Computed values

Task: estimate the rev-vdW-DF2 result for the band of the Si-N stretch of N bonded to two C and Si (mixed with the motion of the slab's own bonds; one mode per cell) at the reacting site after the step Si-H* + Hf(NEtMe)4 → Si-NEtMe* + HfH(NEtMe)3 on Si(100)-(2×1), with one H on each dimer atom (1.2 nm² cell) (remark: the product may have lower forms).
Answer: wave number (harmonic) 666 cm^-1

Task: estimate the r2SCAN+rVV10 result for a gain peak (mostly the rock of CH3 bonded to O) in the infrared difference spectrum (after less before, reacting groups only, field normal to the surface, 20 cm-1 line width) of the step O-H* + SiPh(OMe)3 → O-SiPh(OMe)2* + MeOH on a-SiO2 (4.1 OH/nm²) (1.5 nm² cell) (remark: such values missed their lab check in r2SCAN+rVV10; one small patch, and a learned potential made the glass; the product may have lower forms).
Answer: wave number (harmonic) 1206 cm^-1